DFT results

r²SCAN with spin–orbit coupling run on La5O4(TeO3)2Cl3 (C2/m, monoclinic) finished: valence spin splitting = 0.00 meV, valence spin splitting coefficient α = 0.00 eV Å, conduction spin splitting = 0.00 meV, conduction spin splitting coefficient α = 0.00 eV Å
HSE06 run on LiAgPa2S6 (R3) finished: computed band gap = 2.07 eV
r²SCAN run on Ti2Pt4Cu3 (C2/m, monoclinic) finished: absorption of a small sphere in water (400 to 700 nm) = 9.8 μm²/μm³, absorption of a small sphere in water (700 to 1350 nm) = 3.5 μm²/μm³
r²SCAN run on RbCd(SO4)2 (P-3) finished: energy of formation = -1.51 eV per atom
r²SCAN run on Mn2TaGa (P4/mmm, tetragonal) finished: interband ε2 (0.5 eV) = 32, interband ε2 (0.75 eV) = 21, interband ε2 (1 eV) = 24, interband ε2 (1.25 eV) = 25, interband ε2 (1.5 eV) = 27, interband ε2 (2 eV) = 21
r²SCAN run on ScNi2As2 (P4/nmm, tetragonal) finished: electrons per atom (filled shells, Sc 3d) = 1.9, band centre from the Fermi level (filled shells, Sc 3d) = -2.43 eV, electrons per atom (filled shells, Ni 3d) = 8.9, band centre from the Fermi level (filled shells, Ni 3d) = -2.34 eV, electrons per atom (filled shells, As 4s) = 1.6, band centre from the Fermi level (filled shells, As 4s) = -12.17 eV
r²SCAN run on SrPdSi3 (I4mm, tetragonal) finished: nearest neighbours (Pd–Si) = 2.44 Å, nearest neighbours (Sr–Si) = 3.23 Å
r²SCAN run on Sr3Ag3Zn (C2/m, monoclinic) finished: plasma frequency = 2.92 eV, rms Fermi velocity = 4.44 ×10⁵ m/s, resistivity times mean free path = 27.5 ×10⁻¹⁶ Ω m², lowest plasma frequency = 2.34 eV, highest plasma frequency = 3.25 eV, resistivity times mean free path along best axis = 23.5 ×10⁻¹⁶ Ω m²
r²SCAN+rVV10 run on C12H8N2O9P2VZn2 (P-1, triclinic) finished: mean spins with what they induce (V) = 1 μB
r²SCAN run on La6O8Se (R-3) finished: mean Bader charge (La) = 2.06 e, mean Bader charge (O) = -1.39 e, mean Bader charge (Se) = -1.28 e
HSE06 run on Ba2InSnS5 (Cmc21) finished: computed band gap = 0.00 eV
r²SCAN run on La6Cu2Zn (Immm, orthorhombic) finished: mean Bader basin volume (La) = 30.7 Å³, mean Bader basin volume (Cu) = 25.2 Å³, mean Bader basin volume (Zn) = 33.4 Å³
r²SCAN run on CaYMg2Au4 (R-3m, rhombohedral) finished: reflectance (450 nm) = 58 %, reflectance (550 nm) = 74 %, reflectance (633 nm) = 81 %, reflectance (650 nm) = 82 %
HSE06 run on EuClF (P4/nmm, tetragonal) finished: computed band gap = 3.12 eV
r²SCAN run on MgIn6Ga8 (R-3, rhombohedral) finished: mean Bader charge (Mg) = 1.53 e, mean Bader charge (In) = 0.11 e, mean Bader charge (Ga) = -0.27 e
r²SCAN run on CaIrGa4 (Pmma, orthorhombic) finished: mean Bader basin volume (Ca) = 13.8 Å³, mean Bader basin volume (Ir) = 23.0 Å³, mean Bader basin volume (Ga) = 18.2 Å³